Formula  Symmetry  Case  Theory  Remark  Result
In/V co-substituted anatase TiO2 with 1 In and 1 V on the Ti sublattice per 8 f.u.  -  lowest arrangement found, stress-free, space group Cmm2, the ideal anatase cell's axes a ≤ b  LDA  the same calculation in r2SCAN+rVV10 missed its lab check; the cell is polar, so this may be a frozen ferroelectric's response  a-axis soft-mode frequency 91 cm⁻¹; frequency of the soft mode polarized along b 245 cm⁻¹; ω_soft (E ∥ c) 349 cm⁻¹; fraction of the a-axis ionic permittivity due to the soft mode 0.42; Δε_soft/ε_ion along b 0.58; relative weight of the soft mode in the phonon part of the permittivity (E ∥ c) 0.23
Al in place of one Ni atom 1.6 Å below the Ni/Si-terminated NiSi(010) surface  -  axes b < a < c  rev-vdW-DF2  metastable, as a structure with a displaced host atom lies lower  vertical offset of Al above the highest atoms of the clean substrate -1.38 Å; Al off-centering distance 0.32 Å; d_min(Al–Ni) 2.44 Å; d_min(Al–Si) 2.47 Å; net Bader charge of Al 1.81 e; maximum host-atom displacement 0.50 Å
TiN  Fm-3m, cubic  freestanding 0.21 nm (100) film, 1 monolayer  r²SCAN  this method missed its lab check on elements' work functions; magnetic here, unlike the bulk, perhaps spuriously  work function Φ 4.16 eV
H-terminated Si(111)  -  reaction SnCl4(g) + H* → SnCl3* + HCl(g) (exchange with a surface group; the two bonds swap partners) at a surface Si atom, 1.15 nm² supercell  r2SCAN+rVV10  other bonds change too  outward dipole moment change Δμ per cell after the reaction step, relative to the surface before it, excluding any gas-phase product -0.60 e Å
Rh  Fm-3m, cubic  Mn substituting for Rh at the unstable stacking fault for 1/6[11-2] slip on (111)  RPBE on r2SCAN geometries  not checked against measurements  segregation energy at the site closest to the fault plane (negative = bound) -0.040 eV
clean amorphous Al2O3  -  surface Al atom (bonded to 3 O, and to Cl of the adsorbate; 0.2 Å below the adsorbate-free surface's top heavy atom) beside reacted TiCl4 (split into Cl3Ti (on Al and O) and Cl (on Al)), adsorbate coverage of 0.90 per nm²  HSE06 ΔSCF on r2SCAN+rVV10 geometries  its lab check passed, but had no case like this; one small patch, and a learned potential made the glass; other products may be lower  Al 2p3/2 BE shift from the substrate signal 0.47 eV
gas-phase oxidative addition Ir(MeCp) + SiH2Cl2 → Ir(SiH2Cl)(MeCp)Cl  -  -  r2SCAN-D4//ωB97X-D3(BJ)  the same calculation in ωB97M-V missed its lab check on transition metals' reaction enthalpies; strong spin-orbit coupling is left out  enthalpy change from reactants to products at 298 K -326.7 kJ/mol
a free-standing (101) film of 6 cation layers cut from tetragonal (P42/nmc) HfO2  -  indexed on a 3.6 × 3.6 × 5.2 Å cell, bare, doped with 1 Ce for Hf per 45 Å² cell, dopants in the second cation layer  PBEsol on r2SCAN+rVV10 geometries  the same calculation in r2SCAN+rVV10 missed its lab check; the doped film is only metastable  segregation energy from the film's middle (negative if favorable) -0.027 eV per Ce
Pt  Fm-3m, cubic  freestanding NW (wire axis ∥ [100], D = 1.25 nm), 32 atoms per unit cell  r2SCAN on rescaled PBEsol geometries  not checked against measurements  excess energy with respect to bulk at 0 K 0.680 eV/atom; excess energy normalized by the nominal surface area at 0 K 2.24 J m⁻²
beta-Si3N4 (0001) with 6.0 OH and 6.0 NH groups per nm²  -  reaction Ru(tmm)(CO)3 → Ru(tmm)(CO)2* + CO (Ru(tmm)(CO)3 = tricarbonyl(trimethylenemethane)ruthenium) at a full inhibitor layer of bis(dimethylamino)dimethylsilane (bound by SiMe2(NMe2)2 + H* → SiC4H12N* + C2H7N; 2.0 per nm²), less one molecule per cell,, 1.50 nm² supercell  HSE06-D3(BJ)//r2SCAN+rVV10  not checked against measurements; the reference layer relaxed to a lower form; the slab has a lower form  transition-state energy relative to the separated reactants 0.97 eV; activation energy Ea referenced to the adsorbed state 1.77 eV; ETS(inhibited) − ETS(uninhibited), each at its best site -0.17 eV; reaction energy from the separated reactants to the adsorbed products 0.64 eV; overall reaction energy, separated reactants to separated products 0.65 eV
isolated neutral Lu–W atom pair  -  ΔE = E_pair − ΣE_atom, lowest electronic state identified  scalar-relativistic ωB97M-V  not checked against measurements; lacks spin-orbit coupling, which matters here  interaction energy at a separation of 1.8 Å 3.750 eV; interaction energy at a separation of 2 Å 0.487 eV; interaction energy at a separation of 2.2 Å -0.622 eV
bare, unpassivated (110) RuAl  -  surface Ru atom (bonded to 6 Al and 4 Ru, and to O of the adsorbate; level with the adsorbate-free surface's top heavy atom; one of 2 alike) beside adsorbed atomic O, adsorbate coverage of 1.00 per nm²  PBEsol ΔSCF on r2SCAN+rVV10 geometries  its lab check passed, but had no case like this  Ru 3d5/2 BE shift from the substrate signal 0.35 eV
an adatom of Bi on free-standing monolayer InSe  -  -  HSE  the carrier is lower when delocalised; the same atoms are lower as another defect; such values missed their lab check  (0/-) thermodynamic transition level above the valence band edge 2.72 eV; (0/-) thermodynamic transition level below the conduction band edge -0.45 eV; absolute (0/-1) transition level (vacuum level = 0) -3.72 eV
CaPd2Al3  P6/mmm, hexagonal  r2SCAN-optimized geometry  GGA-PBEsol  -  ballistic-limit conductance per cross-sectional area, current crossing the (0001) plane 0.496 ×10¹⁵ S/m²; ballistic-limit conductance per cross-sectional area, current crossing the (10-10) plane 0.368 ×10¹⁵ S/m²; ballistic-limit conductance per cross-sectional area, current crossing the (11-20) plane 0.362 ×10¹⁵ S/m²; ballistic-limit conductance per cross-sectional area, current crossing the (10-11) plane 0.501 ×10¹⁵ S/m²
gaseous SiCl2(py)  -  name: dichloro(pyridine)silicon  binary-encounter-Bethe (BEB) theory on Hartree-Fock orbitals with an ωB97M-V threshold  not checked against measurements  electron-impact ionization rate constant (Maxwellian EEDF, Te = 2 eV) 8.8e-16 m³/s; electron-impact ionization rate constant (Maxwellian EEDF, Te = 3 eV) 5.8e-15 m³/s; electron-impact ionization rate constant (Maxwellian EEDF, Te = 5 eV) 3.3e-14 m³/s; electron-impact ionization rate constant (Maxwellian EEDF, Te = 10 eV) 1.6e-13 m³/s
B-site Ta substitutional in a freestanding hexagonal BN sheet  -  -  r2SCAN+rVV10  the conduction band edge is a weakly bound state; such values missed their lab check  (2+/+) thermodynamic transition level below the conduction band edge 7.00 eV; (+/0) thermodynamic transition level below the conduction band edge 3.25 eV; (0/-) thermodynamic transition level below the conduction band edge 0.66 eV